Computed values

* α-cristobalite SiO<sub>2</sub>(101) with 4.9 Si-CH<sub>3</sub> per nm², etch step (*O)3Si(CH3) + HF(g) + HF(g) → (*O)2SiF(CH3) + *OH + HF(g) (HF breaking the Si-O back bond, with a second HF as the proton's relay), 1.63 nm² cell: HSE06-D3(BJ)//r2SCAN+rVV10 with a CCSD(T) cluster correction (remark: r2SCAN+rVV10 missed its lab check on barriers; a higher saddle may lie on the way; the saddle covers only a later part of the step) intrinsic activation barrier (referenced to the adsorbed reactants) 1.39 eV, transition-state energy relative to the separated reactants 0.62 eV
* H-Si(100) surface (2×1, 1 H on each dimer atom), etch step H2O2(g) → H2O (near the surface, with no covalent bond to it) + O (on the site's neighbour Si and a further Si), with the surface's Si-Si and As-Si parted (the first reaction of H2O2 near the Si-Si back bond of (*Si)2(*SiH)SiH; doped with As; As in place of a subsurface Si, two bonds from the site), 1.18 nm² cell: rev-vdW-DF2//r2SCAN+rVV10 (remark: r2SCAN+rVV10 missed its lab check on barriers; a state is metallic, and so sensitive to the k-mesh; another bond may react more easily; for very heavy doping, and the dopant's effect is uncertain by about 0.1 eV) intrinsic activation barrier (referenced to the adsorbed reactants) 0.11 eV, transition-state energy relative to the separated reactants -0.21 eV, ΔE‡_rev 3.74 eV, overall reaction barrier, taken as the greatest climb from any state to one after it 0.11 eV
* Ge(111), with one H on each top Ge atom, etch step (*Ge)SiHCl2 + H(g) → *Ge• + SiH2Cl2(g) (H• breaking the last Si-Ge back bond, from the Si side), 1.25 nm² cell: rev-vdW-DF2//r2SCAN+rVV10 (remark: r2SCAN+rVV10 missed its lab check on barriers; any barrier to the etchant's arrival is left out; its electronic state is in doubt; semilocal DFT tends to lower or remove radicals' barriers; the saddle covers only a later part of the step) energy barrier from the start of the reaction path 0.16 eV, transition-state energy relative to the separated reactants -1.18 eV, overall barrier including desorption (largest rise from any state to a later one) 0.23 eV
* GaN (0001) slab carrying 0.75 Cl per top Ga, ligand transfer Cl* + Hacac → acac* + HCl, which hands acac to a top Ga atom (originally bonded to 3 N and 2 Cl), 1.05 nm² cell: RPBE//r2SCAN+rVV10 (remark: r2SCAN+rVV10 missed its lab check on barriers; a higher saddle may lie on the way; other bonds change too; the polar slab has an unscreened field) ΔE‡ relative to the adsorbed state 2.67 eV, transition-state energy relative to the separated reactants 2.89 eV, reverse reaction barrier with the products still adsorbed 0.29 eV
* bare InAs(110), reaction PH2C(CH3)3(g) → PHC(CH3)3* + H* (dissociative adsorption; PHC(CH3)3 goes to the In atom and H to the As atom) at two bonded surface atoms (bare In and bare As), 1.57 nm² cell: r2SCAN+rVV10 (remark: this method missed its lab check on barriers) transition-state energy relative to the adsorbed state 1.49 eV, transition-state energy relative to the separated reactants 0.39 eV, backward reaction barrier 0.93 eV
* (001) surface of monoclinic ZrO<sub>2</sub>, hydroxylated with 7.5 bridging OH per nm², reaction O-Ti(NMe2)3* + H2O → O-Ti(NMe2)2(OH)* + HNMe2 (co-reactant's ligand exchange; following O-H* + Ti(NMe2)4 → O-Ti(NMe2)3* + HNMe2; the grafted Ti is bonded to two O and one OH of the surface), 1.07 nm² cell: RPBE//r2SCAN+rVV10 (remark: r2SCAN+rVV10 missed its lab check on barriers; a higher saddle may lie on the way; a lower path may exist; the barrier may be largely the molecule's release from another site) transition-state energy above the adsorbed reactants 1.60 eV, transition-state energy relative to the separated reactants 1.40 eV, E(TS) − E(adsorbed products) 2.51 eV
* β-Si<sub>3</sub>N<sub>4</sub>(0001) with F and NH coverages of 6.0 and 6.0 nm⁻², etch step (*N)2(*NH)SiF + HF(g) → (*N)(*NH)SiF2 + *NH (HF breaking the Si-N back bond (to *N)), 1.50 nm² cell: HSE06-D3(BJ)//r2SCAN+rVV10 (remark: r2SCAN+rVV10 missed its lab check on barriers) intrinsic activation barrier (referenced to the adsorbed reactants) 1.20 eV, transition-state energy relative to the separated reactants 1.03 eV
* hydroxylated α-Al2O3(0001), with 15.3 bridging OH per nm², reaction O-H* + BEt3 → O-BEt2* + C2H6 (first ligand exchange), 1.37 nm² cell: r2SCAN+rVV10 (remark: this method missed its lab check on barriers; a higher saddle may lie on the way; other bonds change too) transition-state energy above the adsorbed reactants 1.64 eV, transition-state energy relative to the separated reactants 0.84 eV, E(TS) − E(adsorbed products) 2.38 eV, overall energy barrier including desorption (largest rise from any state to a subsequent one) 1.64 eV
* otherwise passivated Si(001)-(2×1):H surface, reaction GeCl3* + H* → GeCl2* + HCl(g) (elimination from an adsorbed fragment; the group's Cl leaves with the other site's H) at neighbouring atoms of two dimers in one row (Ge-GeCl3 and Ge-H), 2.36 nm² cell: HSE06-D3(BJ)//r2SCAN+rVV10 (remark: not checked against measurements) barrier height ΔE‡ 2.28 eV
* AlN(0001) surface with spectator H adatoms away from the reaction site, reaction GaCl(g) + NH2* → NH(GaHCl)* (insertion in a surface bond) at a surface Al atom, H on three top atoms in four, a neighbouring Al bears H, 1.00 nm² cell: HSE06-D3(BJ)//r2SCAN+rVV10 (remark: not checked against measurements; a lower path may exist; the surface rearranged as it relaxed) transition-state energy relative to the adsorbed state 2.67 eV, transition-state energy relative to the separated reactants 0.22 eV
* hydroxylated (0001) surface of wurtzite-type ZnO, bearing 5.6 bridging OH groups per square nanometre, reaction OH* + EtOH → OEt* + H2O (surface group's replacement), 1.08 nm² cell: HSE06-D3(BJ)//r2SCAN+rVV10 (remark: not checked against measurements; a barrierless path may exist; a higher saddle may lie on the way; a lower path may exist; the polar slab has an unscreened field; the product isn't quite the equation's; the saddle covers only a later part of the step) energy barrier measured from the start of the path 0.08 eV, transition-state energy relative to the separated reactants -1.24 eV, overall energy barrier including desorption (largest rise from any state to a later one) 1.15 eV
* amorphous InGaZnO4 with 6.9 OH per nm², reaction O-H* + GaEt3 → O-GaEt2* + C2H6 (first ligand exchange), 1.16 nm² cell: RPBE//r2SCAN+rVV10 (remark: r2SCAN+rVV10 missed its lab check on barriers; one patch of a glass that a learned potential made) transition-state energy above the adsorbed reactants 0.48 eV, transition-state energy relative to the separated reactants 0.63 eV, E(TS) − E(adsorbed products) 1.60 eV, overall energy barrier including desorption (largest rise from any state to a subsequent one) 0.63 eV
* amorphous Y<sub>2</sub>O<sub>3</sub> network, reaction Y-O + NH3 → Y-NH2 + H-O of one molecule with one Y-O bond, at one 2.19 Å bond picked for a low transition state, with the attacked Y bonded to 6 O, and the leaving O to 3 Y at angles of 113° and 124° to the bond: r2SCAN+rVV10 (remark: barely checked against measurements; a learned potential made the glass; other bonds change too; probably about 0.2 eV too low, to judge by coupled cluster on molecules; the search is unsure in glasses with a metal; the attacked bond doesn't fully break) activation energy E<sub>a</sub> from the lowest-energy pre-reaction state at the bond 0.25 eV
* otherwise H-covered InN(0001), reaction GaCl(g) + NH2* → NH(GaHCl)* (insertion in a surface bond) at a surface In atom, H on three top atoms in four, a neighbouring In bears H, 1.30 nm² cell: r2SCAN+rVV10 (remark: not checked against measurements; other bonds change too; the surface rearranged as it relaxed) energy barrier measured from the start of the path 2.75 eV, transition-state energy relative to the separated reactants 0.90 eV, backward reaction barrier 2.15 eV
* hydroxylated hexagonal La2O3(0001), with 10.0 OH per nm², reaction OH* + H2O2 → OOH* + H2O (surface group's replacement), 1.20 nm² cell: rev-vdW-DF2//r2SCAN+rVV10 (remark: not checked against measurements; a higher saddle may lie on the way; the barrier may be largely the molecule's release from another site; the product isn't quite the equation's) transition-state energy relative to the adsorbed state 0.43 eV, transition-state energy relative to the separated reactants -0.74 eV, reverse activation barrier measured from the adsorbed final state 0.00 eV, overall energy barrier including desorption (largest rise from any state to a later one) 0.80 eV
* 3C-SiC(001)-2×1, otherwise covered with H, reaction NH3(g) → NH2* + H* (dissociative adsorption) at the two atoms of one dimer (bare Si and bare Si), 1.52 nm² cell: RPBE//r2SCAN+rVV10 (remark: r2SCAN+rVV10 missed its lab check on barriers) transition-state energy relative to the adsorbed state 0.78 eV, transition-state energy relative to the separated reactants -0.30 eV, backward reaction barrier 2.36 eV
* pristine In<sub>0.5</sub>Ga<sub>0.5</sub>As(110), etch step *GaCl + HCl(g) → *GaCl-Cl + H (on 1 As), where Cl is shared with In (HCl splitting its H-Cl bond; once the site has reacted with 1 HCl), 1.46 nm² cell: RPBE//r2SCAN+rVV10 (remark: not checked against measurements; a barrierless path may exist; the alloy is an ordered stand-in; the molecule first splits at other atoms) kinetic barrier relative to an intermediate state 0.55 eV, transition-state energy relative to the separated reactants 0.22 eV, reverse barrier from an intermediate 0.44 eV
* hydroxylated monoclinic HfO2(-111), with 2.3 terminal OH and 2.3 bridging OH per nm², reaction O-H* + SiH2(NHtBu)2 → O-SiH2(NHtBu)* + tBuNH2 (first ligand exchange), 1.31 nm² cell: r2SCAN+rVV10 (remark: this method missed its lab check on barriers; a more strongly bound state lies off this path; the gas binds more strongly elsewhere, from where a barrier would be higher; the saddle may be that of another motion) transition-state energy above the adsorbed reactants 0.36 eV
* β-ZrF<sub>4</sub>(100) with one extra ZrF<sub>4</sub> unit, ligand transfer F* + AlCl3 → Cl* + AlFCl2, which hands Cl to the added Zr atom (originally bonded to 6 F), 1.54 nm² cell: RPBE//r2SCAN+rVV10 (remark: r2SCAN+rVV10 missed its lab check on barriers; a lower path may exist) ΔE‡ relative to the adsorbed state 0.94 eV, transition-state energy relative to the separated reactants 0.76 eV, reverse reaction barrier with the products still adsorbed 0.22 eV, overall barrier including desorption (largest rise from any state to a later one) 0.94 eV
* anatase TiO<sub>2</sub>(001) surface hydroxylated with 4.7 singly coordinated (terminal) OH per nm², reaction OH* + EtOH → OEt* + H2O (surface group's replacement), 1.28 nm² cell: r2SCAN+rVV10 (remark: not checked against measurements) transition-state energy relative to the adsorbed state 0.37 eV, transition-state energy relative to the separated reactants -0.48 eV, reverse activation barrier measured from the adsorbed final state 0.16 eV, overall energy barrier including desorption (largest rise from any state to a later one) 0.60 eV